Simulation summary

PET-MAD-S 1.6 (machine-learned potential) gives Be2Zn2TeS3 (space group Cm) a volume of 18.9 Å³ per atom. PET-OMat-S (machine-learned potential) predicts that pyrite-type GeN2 has a volume of 8.9 Å³ per atom. PET-OMAD-S (machine-learned potential) gives NbP (space group P21/m) a volume of 14.9 Å³ per atom. PBEsol gives LuCuO3 (space group Pnma) a volume of 10.7 Å³ per atom.